First-principles data

[vdW-DF3-opt1] Mg2CdO3 (P-3m1), at 2 GPa: computed lowest direct band-gap energy E_dir = 2.299 eV
[PET-OMat-S (machine-learned potential)] Ag2CdHfS2Te2 (Fmm2, No. 42) (remark: without LO-TO splitting): top zone-centre optical mode = 332 cm⁻¹
[DFT-HSE06] Ga5As2Sb3 (R3m, No. 160): mean density of states in a window of roughly ±0.2 eV centred on E_F = 0.014 states/eV per atom
[MS2] TaTiNb4Si4 (P4/m, No. 83): E_f = -0.65 eV/atom
[r2SCAN+D3(BJ)] Ga4Al3NP6 (R3m, No. 160): harmonic mean of the directional hole effective masses = 0.307 m_e
[HISS] Nb5Fe (P4/mmm), +1.6% biaxial strain in the (001) plane, other dimensions held: mean density of states in a window of roughly ±0.2 eV centred on E_F = 0.761 states/eV per atom, spin polarisation near the Fermi level = 12.53 %, maximum spin magnetic moment on a single atom = 2.973 Bohr magnetons, energy relative to the unstrained structure = 9.909 meV/atom, average in-plane stress (σ_xx + σ_yy)/2 (tensile > 0) = 5.533 GPa
[DFT-PBEsol] tetragonal perovskite SrRuO3 (I4/mcm, No. 140), (110) biaxial strain, ε = -0.5%: mean density of states in a window of roughly ±0.2 eV centred on E_F = 0.534 states/eV per atom, spin polarisation near the Fermi level = -16.54 %, maximum spin magnetic moment on a single atom = 0.935 Bohr magnetons, energy relative to the unstrained structure = 0.794 meV/atom, average in-plane stress (σ_xx + σ_yy)/2 (tensile > 0) = -1.880 GPa; vs experimental value: unstrained SrRuO3 (perovskite, Pnma): ordered moment 1.4 μB (for Ru, neutron diffraction)
[BEEF-vdW] SnGe5N8 (F-43m, No. 216): Voigt-Reuss-Hill Poisson ratio ν_VRH = 0.224, H_V (empirical estimate) = 19.41 GPa, longitudinal wave speed c_L in a polycrystal = 7.474 km/s, aggregate shear-wave velocity V_S = 4.459 km/s, Debye temperature Θ_D from the average sound velocity = 662.8 K
[DD-PBE0] HfZrO4 (I-4m2, No. 119): computed lowest direct band-gap energy E_dir = 6.702 eV
[MACE-MPA-0 (machine-learned potential)] Ta2W2Cu (I4/mmm, No. 139): atomic volume = 16.3 A^3/atom
[OFR2] RuCoGaGe (F-43m): atomic volume = 12.6 A^3/atom
[DFT (LDA)] Ru2CuPtO8 (Immm, No. 71): E_f = -1.17 eV/atom